| compound | space group | case | method | result |
|---|---|---|---|---|
| iron disilicide | Fm$\bar{3}$m | -0.5% biaxial strain in the (111) plane | HSEsol | wavenumber of the lowest-lying optical phonon at the Brillouin zone centre (negative if imaginary) 291.2 cm-1 |
| Zr$_{2}$MoMg | P4/mmm | - | PBEsol | wavenumber of the lowest-lying optical phonon at the Brillouin zone centre (negative if imaginary) 98.17 cm-1; ρ$_{ab}$ (phonon-limited, 300 K) 34.10 μΩ·cm; phonon-limited resistivity along the c axis at room temperature 42.61 μΩ·cm; λ$_{e}$-ph 0.606; conduction-electron mean free path at room temperature 3.707 nm |
| Y$_{2}$O | P6$_{3}$mc | - | MACE-MPA-0 (machine-learned potential) | wavenumber of the lowest-lying optical phonon at the Brillouin zone centre (negative if imaginary) 35.72 cm-1 |
| Hf$_{2}$Ti$_{2}$C$_{3}$ | I4/mmm | - | PBEsol | wavenumber of the lowest-lying optical phonon at the Brillouin zone centre (negative if imaginary) 182.9 cm-1; ρ$_{ab}$ (phonon-limited, 300 K) 44.32 μΩ·cm; phonon-limited resistivity along the c axis at room temperature 34.37 μΩ·cm; λ$_{e}$-ph 0.296; conduction-electron mean free path at room temperature 6.285 nm |
| TaPtNi$_{2}$ | I4/mmm | - | PBEsol | wavenumber of the lowest-lying optical phonon at the Brillouin zone centre (negative if imaginary) 111.9 cm-1 |
| Ge3Si5C8 | P3m1 | - | PET-MAD-S 1.6 (machine-learned potential) | wavenumber of the lowest-lying optical phonon at the Brillouin zone centre (negative if imaginary) 85.27 cm-1; average κ$_{L}$ at room temperature 180.8 W/(m·K); phonon thermal conductivity perpendicular to the c-axis at room temperature 222.9 W/(m·K); lattice thermal conductivity in the c direction at room temperature 96.62 W/(m·K); directionally averaged lattice thermal conductivity at room temperature without isotope scattering 250.4 W/(m·K) |
| Pb2CdSSe2 | Imm2 | - | r²SCAN | wavenumber of the lowest-lying optical phonon at the Brillouin zone centre (negative if imaginary) -32.12 cm-1 |
| Zn$_{3}$Cd$_{3}$Se$_{2}$Te$_{4}$ | P3m1 | - | PET-MAD-S 1.6 (machine-learned potential) | wavenumber of the lowest-lying optical phonon at the Brillouin zone centre (negative if imaginary) 21.13 cm-1 |
| ZrP$_{2}$O$_{6}$F$_{2}$ | P$\bar{3}$m1 | +1% biaxial strain in the (0001) plane | r²SCAN+D3(BJ) | wavenumber of the lowest-lying optical phonon at the Brillouin zone centre (negative if imaginary) 42.72 cm-1 |
| Ca$_{2}$LaC$_{2}$ | R$\bar{3}$m | on the lattice of Ca2LaN2 | rVV10 | wavenumber of the lowest-lying optical phonon at the Brillouin zone centre (negative if imaginary) 26.66 cm-1 |
| C11b Cr$_{2}$Al | - | - | HSE12 | wavenumber of the lowest-lying optical phonon at the Brillouin zone centre (negative if imaginary) 275.8 cm-1 |
| CuPO$_{2}$ | I$\bar{4}$2d | - | r²SCAN | wavenumber of the lowest-lying optical phonon at the Brillouin zone centre (negative if imaginary) -664.0 cm-1 |
| SrInBi | P3m1 | - | PET-OMat-S (machine-learned potential) | wavenumber of the lowest-lying optical phonon at the Brillouin zone centre (negative if imaginary) 83.89 cm-1 |
| Ga$_{2}$BiSbSe$_{8}$ | Cmmm | - | r²SCAN | wavenumber of the lowest-lying optical phonon at the Brillouin zone centre (negative if imaginary) -83.46 cm-1 |
| HgP2 | Pna21 | - | r²SCAN | wavenumber of the lowest-lying optical phonon at the Brillouin zone centre (negative if imaginary) 41.54 cm-1; average κ$_{L}$ at room temperature 1.877 W/(m·K); directionally averaged lattice thermal conductivity at room temperature without isotope scattering 1.883 W/(m·K) |
| cubic BAs | F-43m | +3% uniaxial strain along [001], other dimensions held | PBEsol | wavenumber of the lowest-lying optical phonon at the Brillouin zone centre (negative if imaginary) 668.7 cm-1 |
| Zr2GeN | P63/mmc | - | r²SCAN | wavenumber of the lowest-lying optical phonon at the Brillouin zone centre (negative if imaginary) 83.57 cm-1 |
| La$_{2}$AlGa | Amm2 | - | MACE-MPA-0 (machine-learned potential) | wavenumber of the lowest-lying optical phonon at the Brillouin zone centre (negative if imaginary) 58.24 cm-1 |
| manganese ditelluride | P$\bar{3}$m1 | - | BEEF-vdW | wavenumber of the lowest-lying optical phonon at the Brillouin zone centre (negative if imaginary) 83.62 cm-1 |
| BeHF | I212121 | -1% biaxial strain in the (100) plane | r²SCAN | wavenumber of the lowest-lying optical phonon at the Brillouin zone centre (negative if imaginary) 134.0 cm-1; mean electronic dielectric constant ε$_{∞}$ 2.095; long-wavelength refractive index n$_{∞}$ averaged over polarisation directions 1.447 |
| TaMoVCrC$_{2}$ | P4mm | +2% uniaxial strain along [110], other dimensions held | HSE06 | wavenumber of the lowest-lying optical phonon at the Brillouin zone centre (negative if imaginary) 145.6 cm-1 |
| InAl$_{3}$Ga$_{3}$P$_{4}$Sb$_{3}$ | Cm | +1.5% biaxial strain in the (001) plane | HSE06 | wavenumber of the lowest-lying optical phonon at the Brillouin zone centre (negative if imaginary) 45.27 cm-1 |
| ScRhNiZn | F$\bar{4}$3m | - | HSE06 | wavenumber of the lowest-lying optical phonon at the Brillouin zone centre (negative if imaginary) 164.7 cm-1 |
| SrZn2P2 | I4/mmm | - | PET-OMat-S (machine-learned potential) | wavenumber of the lowest-lying optical phonon at the Brillouin zone centre (negative if imaginary) 70.66 cm-1 |
| Ti$_{2}$MoNi | P4/mmm | - | HSE03+SOC | wavenumber of the lowest-lying optical phonon at the Brillouin zone centre (negative if imaginary) 94.44 cm-1 |
| MgZn$_{4}$S$_{3}$Se$_{2}$ | R3m | - | r²SCAN | wavenumber of the lowest-lying optical phonon at the Brillouin zone centre (negative if imaginary) 40.53 cm-1; mean electronic dielectric constant ε$_{∞}$ 5.395; long-wavelength refractive index n$_{∞}$ averaged over polarisation directions 2.323 |
| SnSi$_{6}$C | P3m1 | - | HSE06 | wavenumber of the lowest-lying optical phonon at the Brillouin zone centre (negative if imaginary) 48.14 cm-1 |
| BaAg$_{2}$Ga$_{2}$ | I4/mmm | - | HSE06 | wavenumber of the lowest-lying optical phonon at the Brillouin zone centre (negative if imaginary) 31.60 cm-1 |
| VFeCoGa | F$\bar{4}$3m | +0.8% biaxial strain in the (001) plane | SevenNet-0 (machine-learned potential) | wavenumber of the lowest-lying optical phonon at the Brillouin zone centre (negative if imaginary) 56.96 cm-1 |
| MgSbSe$_{2}$I | C2/m | -0.8% uniaxial strain along [100] | PBEsol | wavenumber of the lowest-lying optical phonon at the Brillouin zone centre (negative if imaginary) 40.09 cm-1; mean electronic dielectric constant ε$_{∞}$ 9.871; long-wavelength refractive index n$_{∞}$ averaged over polarisation directions 3.142 |
| Sc$_{4}$PAs$_{3}$ | Cmmm | +3% uniaxial strain along [010] | r²SCAN | wavenumber of the lowest-lying optical phonon at the Brillouin zone centre (negative if imaginary) 114.4 cm-1 |
| Li3AgCl4 | I-42m | - | r²SCAN | wavenumber of the lowest-lying optical phonon at the Brillouin zone centre (negative if imaginary) 54.18 cm-1; mean electronic dielectric constant ε$_{∞}$ 2.672; long-wavelength refractive index n$_{∞}$ averaged over polarisation directions 1.635; n$_{e}$ − n$_{o}$ -0.004 |